Calculated properties

r2SCAN gives tetragonal CoNi2Cu2Al5 (space group P4mm) a calculated band gap of 0.0 eV.
HSE06 predicts that cubic VCu (space group Pm-3m) (on the lattice of VRu) has a calculated band gap of 0.0 eV.